Calculated properties

| formula | space group | case | functional | remark | result |
|---|---|---|---|---|---|
| CoCl2* → CoCl* + Cl* on I-precovered Co/Si-terminated CoSi(100) (5.1 I/nm²) | - | 1.17 nm² cell | RPBE//rev-vdW-DF2 | the layer rearranges into a higher form than its reference, and a lower one may exist; the search may have missed a lower arrangement of the layer | reaction barrier measured from the adsorbed reactant 0.69 eV; reverse barrier referenced to the products adsorbed separately 0.54 eV; transition-state energy referenced to the vapor-phase reactant 0.46 eV; change in transition-state energy from the clean surface, with both energies relative to the gas 2.57 eV |
| CH2CH(CH)O adsorbed on Rh(100) | - | - | r2SCAN+rVV10//rev-vdW-DF2 | the same calculation in rev-vdW-DF2 missed its lab check | E_f [CH4(g)/H2O(g)/H2(g) reference] 3.14 eV |
| Ir(111), with a quarter layer of O in fcc hollows (2×2) | - | surface Ir atom (bonded to 9 Ir, and to C of the adsorbate; 1.1 Å below the adsorbate-free surface's top heavy atom) beside intact adsorbed CoCp(CO)2, coverage 0.98 per nm² | PBEsol ΔSCF on r2SCAN+rVV10 geometries | its lab check passed, but had no case like this; at best metastable, as a reacted form is lower; a bond of the surface opens | Ir 4f7/2 binding energy shift relative to the substrate peak 0.12 eV |
| missing oxygen atom in amorphous Al-Sn-Zn oxide with Al, Sn and Zn in the atomic ratio 1:2:4 | - | mean over sites | HSE06 | a learned potential made the glass; not checked against measurements | lowest single-hop vacancy migration barrier, charge +2 0.65 eV |
| C | Fd-3m | interstitial Zn, charge +2 | HSE06 (partly with r2SCAN force constants) + T-matrix | not checked against measurements; from a small supercell, whose images affect the defect strongly | lowest resonance frequency in phonon scattering from the phase shifts, including broad resonances 5.0 THz |
| Pca2_1 Hf0.5Zr0.5O2(111) ferroelectric capacitor with Ir(111) electrodes under short-circuit boundary conditions | - | 6 cation planes thick, ordered alloy, fcc Ir strained to fit the film, abrupt single-domain model, polarization counted from cubic fluorite, with 1/2 O added for each outermost cation at its top interface, polarized toward the top interface | PBEsol on r2SCAN+rVV10 geometries | not checked against measurements | out-of-plane internal field E_int in the film (positive if parallel to the polarization) 2.6 MV/cm |
| SiH3Cl adsorbate on the Si termination of NiSi2(111) with an existing CH2CHCH2 adlayer (5.2 CH2CHCH2 nm⁻²) | - | 1.15 nm² cell | optB88-vdW//rev-vdW-DF2 | the same calculation in rev-vdW-DF2 missed its lab check on clean surfaces; the surface itself rearranges; the layer has a lower arrangement that the search missed; the search may have missed a lower arrangement of the layer | adsorption energy ΔE_ads (exothermic negative) -0.42 eV; change in adsorption energy relative to the clean surface (positive = weaker binding) -0.06 eV |
| adsorbate-free monoclinic HfO2(-111) | - | recoil ejection of Hf from the surface, kick 25° from the outward normal at a random open azimuth to the Hf atom, which has 6 Hf-O bonds to the surface and lies 0.91 Å below the highest atom, 1.31 nm² cell at 0 K, one trajectory after a recoil of 28.91 eV, the departing fragment being the kicked atoms with any ligands that hung on them, less any that have broken away | r2SCAN molecular dynamics | may be off, as the trajectory didn't conserve energy well | elevation gain of the departing fragment at 94.41 fs 3.51 angstrom; elevation gain of the departing fragment at 120 fs 4.01 angstrom; elevation gain of the departing fragment at 152.74 fs 4.52 angstrom; elevation gain of the departing fragment at 186.73 fs 5.02 angstrom; elevation gain of the departing fragment at 218.57 fs 5.52 angstrom; elevation gain of the departing fragment at 260.73 fs 6.01 angstrom |
| ferroelectric Pca2_1 Hf0.5Zr0.5O2(001) film sandwiched between Hf-terminated HfN(111) electrodes under short-circuit conditions | - | 8 cation planes thick, ordered alloy, rock-salt HfN strained to fit the film, abrupt single-domain model, polarization counted from cubic fluorite, polarized from bottom to top, with one O moved from the film's outermost layer into the electrode at the bottom interface, one per 79 Å², neutral cell | spin-polarized r2SCAN+rVV10 on geometries relaxed without spin | the same calculation in r2SCAN+rVV10 missed its lab check; the electrode is strained by up to 5.3%; the film became distorted at an interface | ΔE for O transfer (film → electrode) 6.74 eV |
| monoclinic gallium sesquioxide | - | nearest-neighbor F_O–Li_Ga pair, charge +1, spin 1, on the Ga site with 4 O at a mean 1.84 Å and the O site with 3 Ga at a mean 1.91 Å, about Cs symmetry, nucleus: O with 2 Ga at 1.89 to 2.01 Å and 1 Li at 1.93 Å, with the most spin, mean of 2 alike | r2SCAN on HSE06 geometries | - | e²qQ/h for ¹⁷O -10.7 MHz; ∫(ρ↑ − ρ↓) dV over the atom's Voronoi cell 0.744 electrons |
| BAs (F-43m) at 3.12% Te occupancy of the As site (1.1×10²¹ Te atoms per cm³) | - | periodic array of neutral dopants, at the undoped r2SCAN lattice | r2SCAN | not checked against measurements | mean lattice strain Δa/a on cell relaxation 0.319 %; fractional lattice constant change divided by dopant number density 2.80 Å^3; computed E_g(strained) − E_g(unstrained) for the dopant-induced lattice strain alone 0.010 eV |
| MgF2(110) | - | ligand transfer F* + SiBr4 → Br* + SiFBr3, which hands Br to a top Mg atom (originally bonded to 5 F), 1.58 nm² cell | RPBE//r2SCAN+rVV10 | not checked against measurements; the ligand ends on another atom | reaction energy ΔE = E(separated products) − E(separated reactants) 0.16 eV; product desorption energy -0.66 eV |
| ferroelectric orthorhombic (Pca2_1) Hf0.5Zr0.5O2(001) sandwiched between short-circuited Si-terminated CoSi2(001) electrodes | - | 8 cation planes thick, ordered alloy, fluorite-type CoSi2 strained to fit the film, abrupt single-domain model, polarization counted from cubic fluorite, with 1/2 O added for each outermost cation at its top interface, at the top electrode | LDA on r2SCAN+rVV10 geometries | the same calculation in r2SCAN+rVV10 missed its lab check; the electrode is strained by up to 5.1%; includes any change in the interface's bonding | ΔΦ_B for electrons (P away from electrode − P toward electrode) 1.30 eV |
| iodine-doped 2H-WS2 (P63/mmc) at a doping level of 7.7×10²⁰ atoms/cm³ (2.08% S-site substitution) | - | bulk layered crystal, periodic array of neutral dopants, at the undoped r2SCAN+rVV10 lattice, no spin-orbit coupling | r2SCAN on r2SCAN+rVV10 geometries | not checked against measurements; its carriers are neither clearly free nor bound | CB velocity ratio (doped/undoped, corrected for zone folding, at the E_F expected for 1 e⁻ per dopant) 0.99; retained spectral weight (unfolded conduction band, at the level for 1 electron/dopant) 87 %; contribution of iodine orbitals to the conduction band at the hypothetical Fermi surface for one electron per dopant 1.7 %; percentage contribution of the replaced atom to the undoped conduction band, at the level it would fill to if each dopant gave one electron 0.5 % |
| reaction Mo(C6H6)2(g) + 13/2 N2H4(g) → MoN(s) + 12 HCN(g) + 13 H2(g) | - | - | optB88-vdW//rev-vdW-DF2 | this method missed its lab check, putting depositions too far uphill | reaction energy from total electronic energies 10.42 eV; free energy of reaction, ΔG_r, at 200 °C and a partial pressure of 1 bar for each gas -5.12 eV; free energy of reaction, ΔG_r, at 300 °C and a partial pressure of 1 bar for each gas -7.61 eV; free energy of reaction, ΔG_r, at 400 °C and a partial pressure of 1 bar for each gas -10.13 eV |
| SiH2I2 on Mo3Si(110) with Si termination and an Br precoverage of 7.4 per nm² | - | 1.35 nm² cell | rev-vdW-DF2 | - | longest iodine-silicon bond length in the adsorbate 2.46 angstrom; longest silicon-hydrogen bond length in the adsorbate 1.49 angstrom |
| InGaZnO4 (amorphous) | - | hydroxyl's O at interstitial H (charge +1) | HSE06 on r2SCAN geometries | such values missed their lab check; a learned potential made the glass; some sites aren't minima in HSE06; some sites include a lasting rearrangement of the glass | mean ¹⁷O abs(C_Q), 4 sites bonded to 2 In 6.78 MHz; average absolute ¹⁷O quadrupole coupling constant C_Q for the 7 sites where O is bonded to 2 In and 1 Ga 5.35 MHz; average absolute ¹⁷O quadrupole coupling constant C_Q for the 9 sites where O is bonded to 1 In and 1 Ga 6.02 MHz |
| wurtzite aluminium nitride | P6_3mc | nearest-neighbor B_Al–C_N pair, charge -1, Cs symmetry | PBEsol at r2SCAN's lattice | - | d(B–C) at the defect 1.636 angstrom |
| amorphous phase of Y2Si2O7 | - | one H2O molecule, at one cell's bottleneck, in a ring of 4 Y, 3 Si and 7 O atoms, centred 1.3 Å from the nearest atom of the undisturbed glass, closest contact H to O 1.39 Å | transition-state theory on r2SCAN+rVV10 | not checked against measurements; a learned potential made the glass; bonds of the glass change; may hold only below about 10^-6 Pa; for the intact gas, which may also react with the glass; one of the path's saddles is unconfirmed, so the barrier may be too low; a lower path may be missing; the top is approximate, as no saddle converged; uncertain by an order of magnitude or more; a real film may be far more permeable | log10 of that cell's dilute-gas permeability in mol/(m s Pa) at 25 °C -32.4 |
| CHCCHCHCHC adsorbed on Al/Ru-terminated RuAl(110) | - | - | optB88-vdW//rev-vdW-DF2 | the same calculation in rev-vdW-DF2 missed its lab check | formation energy w.r.t. CH4(g) + H2(g) 5.67 eV |
| diamond (Fd-3m) with 1.56% of the C atoms replaced by Sn (2.8×10²¹ cm⁻³) | - | periodic array of neutral dopants, at the undoped r2SCAN lattice, no spin-orbit coupling | HSE06 on r2SCAN geometries | not checked against measurements | number of free carriers per dopant atom in the host bands 0.00; computed E_g (undoped host) 5.295 eV |
| cubic Sc2O3 | Ia-3 | N on O's site next to Zr on Sc's site, charge 0, on the Sc site with 6 O at 2.08 to 2.16 Å, atom: O with 1 Zr at 2.09 Å and 3 Sc at 2.13 to 2.20 Å, 2.1 Å from the defect | HSE06 ΔSCF on r2SCAN geometries | such values missed their lab check | O 1s XPS chemical shift relative to the defect-free host 0.28 eV |
| Hf adatom on freestanding monolayer 1T-HfS2 | - | - | r2SCAN+rVV10 | such values missed their lab check | (+2/+1) charge transition level above the VBM 0.70 eV; (+2/+1) charge transition level below the CBM 0.93 eV; (+2/+1) charge transition level relative to the vacuum level -6.01 eV; (+1/0) charge transition level above the VBM 1.09 eV; (+1/0) charge transition level below the CBM 0.54 eV; (+1/0) charge transition level relative to the vacuum level -5.62 eV |
| amorphous indium zinc oxide (1:3 In:Zn) with one O replaced by Cl | - | mean over sites | HISS | a learned potential made the glass; not checked against measurements; some sites trap no further electrons; some of its traps are shallow in r2SCAN, and may ionise in a larger cell | (+1/-1) charge transition level below the CBM -1.09 eV |
| aqueous cleavage of the Si-Si bond of Si(OH)-Si at a corner of a ten-atom cage cut from silicon and capped with H, as on a (111) face (a cluster model of silicon) by acid hydrolysis with H3O⁺ | - | 3 further explicit waters, etchant at 1 mol/L, direct path with no adduct | ωB97M-V/SMD//B3LYP-D4 | this method missed its lab check; probably too high, as the hydronium must stay beside the bond | gas-phase electronic contribution to ΔG‡ at 25 °C 231.5 kJ/mol; continuum solvation correction ΔΔG_solv to the free-energy barrier at 25 °C -145.6 kJ/mol; ΔZPE‡ at 25 °C 6.9 kJ/mol; thermal enthalpy contribution to the Gibbs free energy of activation at 25 °C -6.5 kJ/mol; −TΔ‡S (25 °C) 68.0 kJ/mol |
| O vacancy with added N near the interface of amorphous SiO2 on monolayer MoS2 | - | 1.8 Å into the amorphous SiO2 from interface 1 | HSE06+D3(BJ) | one site in one model; this method missed its lab check | (0/-1) charge transition level above the VBM of monolayer MoS2 1.01 eV |
| calcium difluoride | Fm-3m | Re_Ca | r2SCAN | - | d_min(Re–F), q = +4 1.94 angstrom; displacement of Re from the lattice site in charge state +4 0.04 angstrom; d_min(Re–F), q = +3 2.02 angstrom; displacement of Re from the lattice site in charge state +3 0.00 angstrom; d_min(Re–F), q = +2 2.09 angstrom; displacement of Re from the lattice site in charge state +2 0.00 angstrom |
| 4H-carborundum | P6_3mc | Ir_i, 4H polytype, charge 0, spin 1/2, about C1 symmetry, nucleus: Si with 4 C at 1.80 to 1.89 Å, 5.38 Å from the atom with the most spin | DD-PBE0 on HSE06 geometries | - | ∫(ρ↑ − ρ↓) dV over the atom's Voronoi cell 0.006 electrons |
| amorphous In-Ga-Zn oxide (In:Ga:Zn = 2:1:2) | - | O atom (bonded to 2 In and 1 Zn; 3.34 Å from the defect) at an O vacancy (charge +2; the missing O was bonded to 3 In; nearest metals In at 2.3 Å, In at 2.4 Å, In at 2.5 Å, Zn at 3.2 Å and In at 3.4 Å) | LAK on r2SCAN geometries | such values missed their lab check; a learned potential made the glass; includes a lasting rearrangement of the glass | ¹⁷O quadrupolar coupling constant C_Q 4.14 MHz |
| aqueous oxidation of the Si-H bond of Si(SiH3)2F-H (a cluster model of silicon) by H2O2 with HCl | - | 3 further explicit waters, etchant at 1 mol/L, its parts already together, multistep oxidation | r2SCAN-D4/SMD//B3LYP-D4 | this method missed its lab check | relative Gibbs energy of the pre-reactive complex (25 °C, separated reactants as zero) 16.6 kJ/mol; ΔG(separated reactants → intermediate adduct) at 25 °C 60.8 kJ/mol; free energy of the second transition state (formation of the H-O bond with cleavage of the Si-H and O-O bonds) with respect to the isolated reactants at 25 °C 75.6 kJ/mol; product-complex free energy at 25 °C, referenced to the free reactants -428.8 kJ/mol |
| intermediate 2 of Si-O bond cleavage of SiF3-OSi(OH)3, a cluster model of SiO2, by H2O2 in water with the O-O bond of H2O2 kept intact | - | 3 further explicit waters, etchant at 1 mol/L, associative path; at this point: adduct | B3LYP-D4/C-PCM | - | distance between the central Si and the leaving O 1.704 angstrom |
| zinc-blende GaAs | F-43m | N on As's site next to S on As's site, charge +1, Cs symmetry, local vibrational mode: the 2nd highest of 3 | r2SCAN | the cell may be too small | KE(defect N)/KE(mode) 0.94; tilt of the defect N atom's oscillation direction away from ⟨110⟩ 0 degrees |